According to HISS, a missing O atom near the interface of SiO2 with 4H-SiC(1-100) (2.0 Å into the amorphous SiO2 from interface 1, at a site bonded to 2 Si) (remark: one site in one model; one charge is only metastable; a nearby site is lower; a lower state of another sort isn't counted; the same calculation in HSE06 missed its lab check) has a (+2/0) charge transition level above the VBM of 4H-SiC of -0.12 eV and a (+1/0) charge transition level above the VBM of 4H-SiC of -0.42 eV. At the r²SCAN level, a carbon vacancy close to the interface between an Al2O3 overlayer and 4H-SiC(0001) (5.9 Å into the 4H-SiC from interface 2, the C face, (000-1), of 4H-SiC against Al2O3, at a site bonded to 4 Si) (remark: one site in one model; a metastable level in HSE06; the same calculation in HSE06 missed its lab check) shows a (0/-1) charge transition level above the VBM of 4H-SiC of 2.36 eV and a (-1/-2) charge transition level above the VBM of 4H-SiC of 2.39 eV.